Computed values

At the r²SCAN level, Cu3RuO6 (space group R-3) shows a bulk modulus of 172 GPa.
At the r²SCAN level, Rb₂Cu₂SnTe₄ (space group C2/c) shows a bulk modulus of 21 GPa.
According to r²SCAN, Hf₂NbSi₂ (space group P4/mbm) has a bulk modulus of 168 GPa.
At the r²SCAN level, ordered Cd₀.₅Zn₀.₅Te₀.₂₅Se₀.₇₅ (space group C2) shows a bulk modulus of 54 GPa.
At the r²SCAN level, BaZrTeO6 (space group P-31c) shows a bulk modulus of 89 GPa.
According to r²SCAN+rVV10, BaSrZnP₂ (space group Cmc2₁) has a bulk modulus of 49 GPa.
According to r²SCAN, Na₂Lu₂B₂TeO₁₀ (space group P2₁/c) has a bulk modulus of 115 GPa.
According to r²SCAN, Li4GeO4 (space group Cmcm) has a bulk modulus of 91 GPa.
According to r²SCAN, TlLaS2 (space group R-3m) has a bulk modulus of 44 GPa.
According to r²SCAN, HfOs (space group Pm-3m) has a bulk modulus of 236 GPa.
At the r²SCAN+rVV10 level, Au₁₂TlSn₆ (space group R-3) shows a bulk modulus of 85 GPa.
According to r²SCAN+rVV10, orthorhombic As₂O₅ has a bulk modulus of 98 GPa. As measured, it has a bulk modulus of 78.1 GPa.